DFT results

Within PBEsol, indium oxide (C2/c) is found to have a lowest q = 0 optical phonon frequency ν_opt (minus sign if imaginary) of 80.03 cm⁻¹.